Calculated properties

compound	symmetry	theory	result
CoAl₂	Fddd, #70	r2SCAN	ρλ figure of merit along the worst transport axis 17.3 ×10⁻¹⁶ Ω m²
LiCaI₃	P2₁/m, #11	r2SCAN+rVV10 shifted to the HSE06 gap	RI at 589 nm (along a) 1.92; refractive index n for 589 nm light polarised normal to (001) 1.93; refractive index for 589 nm light polarised parallel to the b-axis 1.94
CuSeF₆	P1̄, #2	r2SCAN	electron DOS effective mass 4.2 m0; effective density of states at the conduction band edge at 300 K 2.2e+20 cm^-3; gap to the next-higher conduction band in the same spin channel 2.70 eV; m_h* 1.4 m0; m*_DOS,h 1.8 m0; VB effective density of states at 300 K 5.8e+19 cm^-3
Sr2CuAu4Zn3	P-4m2	r2SCAN	ρλ figure of merit along the worst transport axis 20.5 ×10⁻¹⁶ Ω m²
potassium fluoride (KF)	Pm3̄m, #221	r2SCAN	energy separation ΔE to the next valence band 0.00 eV
Ca₂NiRh₃Sb₄	P4̄m2, #115	r2SCAN	interband imaginary permittivity ε″ at 3 eV 6.5; interband imaginary permittivity ε″ at 5 eV 8.2
CsMnZrF₇	Cmcm, #63	HSE06	calculated E_g^dir 6.08 eV
SnVSe2	P-6m2	r2SCAN	tin 5s occupation number per atom 1.7; occupied Sn 5s band center relative to the Fermi level -6.57 eV; tin 5p occupation number per atom 2.1; vanadium 3d occupation number per atom 3.9; occupied V 3d band center relative to the Fermi level -2.11 eV; selenium 4p occupation number per atom 4.5
Tl2SbCl6	Fm-3m	r2SCAN+rVV10	formation enthalpy -1.12 eV atom⁻¹
Sc2AgGa9	P4/mmm	r2SCAN	interband imaginary permittivity ε″ at 3 eV 13; interband imaginary permittivity ε″ at 5 eV 6.2
Y₃Pt₂	P3̄m1, #164	r2SCAN	first-neighbor distance r(Y–Pt) 2.95 Å
Cu₂Au₃Zn	Cmmm, #65	r2SCAN	ρλ figure of merit along the worst transport axis 8.81 ×10⁻¹⁶ Ω m²
CsLiPaCl6	P-31c	r2SCAN+rVV10	Pa-projected spin moment magnitude from a calculation with spin-orbit coupling 0.86 μB; total spin moment (SOC included) 0.93 μB per formula unit
HeSiO2	R-3c	r2SCAN	avg. Bader charge (He) -0.01 e; avg. Bader charge (Si) 3.38 e; avg. Bader charge (O) -1.68 e
CuCr2O7·2H2O	P21/c	r2SCAN+rVV10 shifted to the HSE06 gap	lowest photon energy with direct absorption coefficient α_dir ≥ 1 μm⁻¹ 3.51 eV; calculated offset of the absorption onset above the band gap 0.07 eV; lowest photon energy with direct absorption coefficient α_dir ≥ 10 μm⁻¹ 3.61 eV; linear absorption coefficient (direct transitions, 589 nm) 0.00 per μm; ideal solar cell efficiency for a 0.5 μm thick absorber with direct absorption only 1.1 %
LuNbN₂	P6₃/mmc, #194	r2SCAN	m_h (∥ ab) 0.068 m0; c-axis hole effective mass 1.5 m0